Simulation summary

Sc-Ru-Sn compound Sc5Ru4Sn in No. 123; DFT-r2SCAN; plasma energy: 5.03 eV; r.m.s. Fermi speed: 6.06 ×10⁵ m/s; ρ0λ product: 12.5 ×10⁻¹⁶ Ω m²; minimum plasma frequency: 2.75 eV; highest plasma frequency ωp in any direction: 5.85 eV; product of resistivity and electron mean free path along the most favourable axis: 9.54 ×10⁻¹⁶ Ω m²
V6Al2Sn in C2/m; DFT-r2SCAN; normalized volume derivative of the magnetic moment, (V/M)(dM/dV): 6.44; bulk modulus: 108 GPa